Ta$_2$Mo$_3$ (I4/mmm, #139)
functional: r²SCAN
shear modulus: 100 GPa
Young's modulus: 264 GPa

Fe$_5$Co$_6$Si (Immm, #71), u: 5.6, j: 0.5, double counting: fixed, bands: pbesol, kelvin: 600
functional: PBEsol+DMFT at 600 K with U = 5.6 eV, J = 0.5 eV and a fixed double counting, paramagnetic
paramagnet's gap by DMFT: 0.0 eV
paramagnet's largest lasting local moment along one axis by DMFT: 1.68 μB
largest instantaneous local moment along one axis by DMFT: 2.21 μB

Ag$_2$GaBS$_4$ (I$\bar{4}$, #82)
functional: G0W0@r2SCAN (with r2SCAN's spin-orbit coupling added)
computed least direct gap by G0W0 with spin-orbit coupling: 3.01 eV
computed excess of the least direct gap over the band gap by G0W0 with spin-orbit coupling: 0.14 eV

lithium metaborate (LiBO$_2$) (I$\bar{4}$2d, #122)
functional: r²SCAN
shear modulus: 121 GPa
Young's modulus: 294 GPa

potassium hexaboride (KB$_6$) (Pm$\bar{3}$m, #221)
functional: r²SCAN
bulk modulus: 139 GPa

Li6O(PO4)Br (F-43m)
functional: HSE06
computed band gap: 7.06 eV

Ba$_2$OBr$_2$ (Ibam, #72), (0 1 0) face
functional: r²SCAN
ionization potential: 5.27 eV

ScMoO$_2$ (C2/c, #15)
functional: DFT (HSE06)
band gap of the HSE06 run from which G0W0 starts: 0.29 eV

FeNiPt$_6$ (P4/mmm, #123)
functional: r²SCAN
largest atomic moment: 3.53 μB
magnetisation: 0.62 T
size of the spin polarisation at Fermi level: 12 %
lead of parallel spins over the best other order: 24 meV per magnetic atom

BaSeF (Cmce)
functional: diffusion Monte Carlo on cohesion (with LDA's fixed nodes)
cohesive energy by diffusion Monte Carlo: 4.66 eV per atom

Mg$_7$Ga (P$\bar{6}$m2, #187)
functional: r²SCAN
formation energy: -0.03 eV/atom

half-Heusler TiPdSn
functional: r²SCAN
density: 7.70 g/cm³
energy above competing phases: -105 meV/atom
cohesive energy: 4.63 eV/atom